Simulation summary

crystal & space group & system & theory & remark & result \\
\hline
BaRuPF & P4/nmm & +1% uniaxial strain along [100] & LDA & - & density of states within about 0.2 eV of the Fermi level 0.319 states/eV per atom \\
tetragonal Pt$_{2}$Fe & I4$_{1}$/amd & - & r2SCAN & not the ground state & magnetic moment 0.00 μB per atom \\
monoclinic ordered ZrS$_{0.5}$Te$_{1.5}$ & Pm & - & r2SCAN+rVV10 & - & mean distance from the Zr site to its first shell of neighbours 2.563 Å \\
orthorhombic Nb$_{3}$TiC$_{4}$ & Pmm2 & - & r2SCAN+D3(BJ)-ATM & - & theoretical band gap 0.00 eV \\
monoclinic Co$_{6}$FeHf$_{2}$ & C2/m & biaxially strained by +1% in the (010) plane & PBEsol & - & lattice constant a 4.681 Å; lattice constant b 7.957 Å; lattice constant c 6.244 Å; density 11.39 g/cm³; mean distance to the nearest neighbour 2.422 Å; shortest distance from Fe to its first shell of neighbours 2.308 Å \\
Ti7Ga2O6 & C2/m & - & PBEsol & - & formation energy -2.26 eV per atom \\
hexagonal GaFe$_{6}$Ge & P-6m2 & (0001)-plane biaxial strain: -3%, cell clamped out of plane & r2SCAN & - & magnetic moment 1.78 μB per atom \\
NbW2Mo8 & C2/m & -2.4% biaxial strain in the (010) plane & r2SCAN & - & density of states within about 0.4 eV of the Fermi level 0.506 states/eV per atom; energy relative to the unstrained cell 32.91 meV/atom; mean in-plane stress, positive in tension -14.16 GPa \\